Simulation summary

Compound; Space group; experiment; Functional; Remark; Formation energy from the elements [eV per atom]
Hf4 Pd1 Pt1; P4/mmm; -; TM; -; -0.61
F6 K1 Na1 Si1; P312; -; r²SCAN; -; -3.36
Al2 Ru3 Ti1; P-3m1; -; SCAN; -; -0.92
Ag1 I3; R-3m; -; BEEF-vdW; -; -0.34
I2 Zn1; P-3m1; formation enthalpy = -208 kJ/mol (CdI2 type); r2SCAN+D3(BJ); -; -0.81
CsMgSb; P4/nmm; -; PET-OMat-S+D3(BJ) (machine-learned potential); -; -0.58
K1 Na1 O4 Zn3; Cm; -; MACE-MPA-0 (machine-learned potential); -; -1.53
Al3 C1 Ni8; P422; -; r²SCAN; -; 0.00
Co1 Ir1 Mo1 W1; Pmmm; -; HSE06; doubtful: a missing or small moment may come from starting with too little spin, or none; 0.06
La1 Nb1 Se4; I41/a; -; LDA; doubtful: it includes the strain energy of another functional's geometry; -1.03
SrCaSn2O6; Imm2; -; SCAN; doubtful: it includes the strain energy of another functional's geometry; -2.53
Cu4SnPbS6; Cm; -; PBEsol; -; -0.32